Computed values

nickel at the Σ5 [001](310) symmetrical tilt grain boundary in fcc copper, substituting for Cu, 1.24 solute atoms per nm² by r²SCAN (remark: the solute's site lies off the boundary plane) -> shortest Ni–Cu interatomic distance 2.42 angstrom, net atomic charge of the Ni solute from Bader analysis -0.08 e, grain boundary expansion relative to the clean boundary, measured along the boundary normal -0.01 angstrom